{"compound": "Ga2 Na2 Se3 Te1", "space_group": "P3m1, No. 156", "system": "same cell size and shape as In2Ga2Se3Te", "method": "PBE+D3(BJ)", "mean distance to the nearest neighbour [Å]": 2.713, "mean distance from the Na site to its 4 nearest neighbours [Å]": 2.873}
{"compound": "Ge1 O8 Si2 Sn1", "space_group": "Pm, No. 6", "system": "under biaxial strain of +1.5% in the (001) plane, other dimensions fixed", "method": "GGA-PBEsol", "mean distance to the nearest neighbour [Å]": 1.849, "shortest distance from Si to its first shell of neighbours [Å]": 1.795, "longest distance from Si to its first shell of neighbours [Å]": 1.880}
{"compound": "Ge3 Si2 Sn1", "space_group": "I-4m2, No. 119", "system": "under biaxial strain of +1.5% in the (001) plane, other dimensions fixed", "method": "GGA-PBEsol", "mean distance to the nearest neighbour [Å]": 2.476, "shortest distance from Si to its first shell of neighbours [Å]": 2.447, "longest distance from Si to its first shell of neighbours [Å]": 2.456}
{"compound": "Nb1 W2", "space_group": "Fmmm, No. 69", "system": "under biaxial strain of +2.4% in the (001) plane, other dimensions fixed", "method": "GGA-PBE", "mean distance to the nearest neighbour [Å]": 2.779, "shortest distance from Nb to its first shell of neighbours [Å]": 2.847, "longest distance from Nb to its first shell of neighbours [Å]": 2.851}
{"compound": "Al3 As2 Ga2 P3", "space_group": "R3m, No. 160", "system": "+2.25% [0001] uniaxial strain, lateral dimensions fixed", "method": "GGA-PBE", "mean distance to the nearest neighbour [Å]": 2.432, "shortest distance from As to its first shell of neighbours [Å]": 2.456, "longest distance from As to its first shell of neighbours [Å]": 2.525}
{"compound": "Co4 Ru1 Si10", "space_group": "C2/m, No. 12", "system": "+1.5% [010] uniaxial strain, lateral dimensions fixed", "method": "GGA-PBE", "mean distance to the nearest neighbour [Å]": 2.313, "shortest distance from Co to its first shell of neighbours [Å]": 2.281, "longest distance from Co to its first shell of neighbours [Å]": 2.406}
{"compound": "Mo1 Se4 Sn1", "space_group": "P-6m2, No. 187", "system": "same cell size and shape as SnMoS4", "method": "rev-vdW-DF2", "mean distance to the nearest neighbour [Å]": 2.613, "mean distance from the Se site to its 3 nearest neighbours [Å]": 2.613}
{"compound": "Ca1 O6 Sn2 Sr1", "space_group": "P4/mmm, No. 123", "system": "same cell size and shape as SrCaRu2O6", "method": "GGA-PBE", "mean distance to the nearest neighbour [Å]": 2.135, "mean distance from the Sn site to its 6 nearest neighbours [Å]": 1.974}
{"compound": "Mo1 N2 W1", "space_group": "P3m1, No. 156", "system": "under biaxial strain of -3% in the (0001) plane, other dimensions fixed", "method": "GGA-PBE", "mean distance to the nearest neighbour [Å]": 2.131, "shortest distance from N to its first shell of neighbours [Å]": 2.109, "longest distance from N to its first shell of neighbours [Å]": 2.212}
{"compound": "beta-Ge3N4", "space_group": "P63/m", "system": "-4.5% biaxial strain in the (0001) plane, other dimensions held", "method": "GGA-PBEsol", "mean distance to the nearest neighbour [Å]": 1.796, "shortest distance from Ge to its first shell of neighbours [Å]": 1.788, "longest distance from Ge to its first shell of neighbours [Å]": 1.813}
{"compound": "Pt4 S7 Se1", "system": "2D form, biaxial in-plane strain ε = +1%", "method": "r²SCAN", "mean distance to the nearest neighbour [Å]": 2.405, "height between the outermost atoms [Å]": 2.629, "shortest distance from Se to its first shell of neighbours [Å]": 2.500, "longest distance from Se to its first shell of neighbours [Å]": 2.500}
{"compound": "Ge1 Pb2 Se3", "space_group": "P-3m1, No. 164", "system": "+1.2% shear, axes [0001] and [1-100]", "method": "GGA-PBEsol", "mean distance to the nearest neighbour [Å]": 2.921, "shortest distance from Pb to its first shell of neighbours [Å]": 3.018, "longest distance from Pb to its first shell of neighbours [Å]": 3.055}
{"compound": "Ge1 Sb2 Se4", "system": "2D form, biaxial in-plane strain ε = +1.5%", "method": "rev-vdW-DF2", "mean distance to the nearest neighbour [Å]": 2.796, "height between the outermost atoms [Å]": 10.36, "shortest distance from Sb to its first shell of neighbours [Å]": 2.807, "longest distance from Sb to its first shell of neighbours [Å]": 3.011}
{"compound": "Mo3C2", "space_group": "P63/mmc", "system": "on the lattice of Ti3C2", "method": "r²SCAN", "mean distance to the nearest neighbour [Å]": 2.111, "mean distance from the Mo site to its first shell of neighbours [Å]": 2.154}
{"compound": "YNi2Si2", "space_group": "I4/mmm", "system": "on the lattice of YPd2Si2", "method": "GGA-PBEsol", "mean distance to the nearest neighbour [Å]": 2.523, "mean distance from the Ni site to its 4 nearest neighbours [Å]": 2.359}
{"compound": "S1 Se1 W1", "space_group": "P-6m2, No. 187", "system": "under biaxial strain of +2.4% in the (0001) plane, other dimensions fixed", "method": "PBE+D3(BJ)", "mean distance to the nearest neighbour [Å]": 2.479, "shortest distance from Se to its first shell of neighbours [Å]": 2.539, "longest distance from Se to its first shell of neighbours [Å]": 2.546}